Computed values

Task: estimate the r²SCAN result for Sr3Ga2 [C2/c].
Answer: bulk modulus 27 GPa